Crystal; Case; Theory; Result
zinc blende GaN with Ca on 8.33% of the cation sites and Nb on 4.17% of the cation sites; stress-free, one quasi-random Ga42Ca4Nb2N48 cell; r²SCAN+rVV10; "mean Bader net atomic charge on gallium 1.64 e; mean Bader net atomic charge on niobium 2.36 e; mean Bader net atomic charge on calcium 1.44 e; mean Bader net atomic charge on nitrogen -1.65 e"
ZB GaN containing 8.33% beryllium and 8.33% titanium (cation basis); σ = 0, single SQS configuration, Ga40Be4Ti4N48; r²SCAN+rVV10; "mean Bader net atomic charge on gallium 1.65 e; mean Bader net atomic charge on titanium 2.03 e; mean Bader net atomic charge on beryllium 1.73 e; mean Bader net atomic charge on nitrogen -1.69 e"